First-principles data

Q: What does r2SCAN+SOC give for YHfN<sub>2</sub> (yttrium hafnium nitride) in R-3m?
A: The near-Fermi-level density of states (DOS, window half-width ≈ 0.2 eV) is 0.214 states/eV per atom and the mean Fermi velocity ⟨v<sub>F</sub>⟩ is 9.082 10⁵ m/s.

Task: estimate the MACE-MPA-0 (machine-learned potential) result for the V-Fe-Ni compound VFe<sub>2</sub>Ni<sub>9</sub> in Immm.
Answer: V/N 11.3 Å³ per atom

Task: estimate the GGA-PBEsol result for SrAgSi<sub>3</sub> (strontium silver silicide) in I4mm (+2.4% biaxial strain in the (110) plane).
Answer: softest optical mode frequency at q = 0 (negative if unstable) 89.00 cm^-1

Task: estimate the HSE result for Pb<sub>4</sub>ZnS<sub>2</sub>Te<sub>3</sub> in R3m.
Answer: calculated bandgap energy 1.30 eV